Simulation summary

binary-encounter-Bethe (BEB) theory on Hartree-Fock orbitals with an ωB97M-V threshold gives gaseous Hf(OiPr) (name: isopropoxohafnium) (remark: not checked against measurements; its ionization threshold is unsure; Hartree-Fock's electronic state may differ from DFT's) a total electron-impact ionization cross section Q_ion(50 eV) of 14.8 Å², a total electron-impact ionization cross section Q_ion(70 eV) of 15.2 Å², a total electron-impact ionization cross section Q_ion(100 eV) of 14.5 Å², a total electron-impact ionization cross section Q_ion(200 eV) of 11.3 Å², a total electron-impact ionization cross section Q_ion(500 eV) of 6.59 Å² and a total electron-impact ionization cross section Q_ion(1000 eV) of 3.99 Å². binary-encounter-Bethe (BEB) theory on Hartree-Fock orbitals with an ωB97M-V threshold gives gaseous HfI(NMe2) (name: (dimethylamido)iodohafnium) (remark: not checked against measurements; Hartree-Fock's electronic state may differ from DFT's) a total electron-impact ionization cross section Q_ion(50 eV) of 17.6 Å², a total electron-impact ionization cross section Q_ion(70 eV) of 17.8 Å², a total electron-impact ionization cross section Q_ion(100 eV) of 16.8 Å², a total electron-impact ionization cross section Q_ion(200 eV) of 12.8 Å², a total electron-impact ionization cross section Q_ion(500 eV) of 7.29 Å² and a total electron-impact ionization cross section Q_ion(1000 eV) of 4.37 Å². binary-encounter-Bethe (BEB) theory on Hartree-Fock orbitals with an ωB97M-V threshold gives gaseous Cr(CO)3 (name: tricarbonylchromium) (remark: not checked against measurements; Hartree-Fock's electronic state may differ from DFT's; a ground state's spin is unsure) a total electron-impact ionization cross section Q_ion(50 eV) of 9.88 Å², a total electron-impact ionization cross section Q_ion(70 eV) of 11.0 Å², a total electron-impact ionization cross section Q_ion(100 eV) of 11.3 Å², a total electron-impact ionization cross section Q_ion(200 eV) of 9.80 Å², a total electron-impact ionization cross section Q_ion(500 eV) of 6.21 Å² and a total electron-impact ionization cross section Q_ion(1000 eV) of 3.90 Å². binary-encounter-Bethe (BEB) theory on Hartree-Fock orbitals with an ωB97M-V threshold gives gaseous BiI (name: bismuth monoiodide) (remark: not checked against measurements) a total electron-impact ionization cross section Q_ion(50 eV) of 11.1 Å², a total electron-impact ionization cross section Q_ion(70 eV) of 10.5 Å², a total electron-impact ionization cross section Q_ion(100 eV) of 9.39 Å², a total electron-impact ionization cross section Q_ion(200 eV) of 6.59 Å², a total electron-impact ionization cross section Q_ion(500 eV) of 3.52 Å² and a total electron-impact ionization cross section Q_ion(1000 eV) of 2.05 Å².